trigonal Rb2LiAlH6 [P-3m1, trigonal] | r2SCAN meta-GGA | field gradient Vzz (H) 0.47 ×10²¹ V/m² | field gradient's asymmetry (H) 0.33 | quadrupole coupling size (H) 0.033 MHz | highest NQR line (H) 0.027 MHz
tetragonal ScAg2Bi [P4/mmm, tetragonal] | r2SCAN meta-GGA | resistivity times mean free path along worst axis 33.2 ×10⁻¹⁶ Ω m²
monoclinic Gd5O4(SeO3)2Br3 [C2/m, monoclinic] | r2SCAN meta-GGA | field gradient Vzz (Se) -35.9 ×10²¹ V/m² | field gradient's asymmetry (Se) 0.11
tetragonal BiCu2InSe4 [I-42m, tetragonal] | r2SCAN+rVV10 (remark: elastically unstable) | density 6.17 g/cm³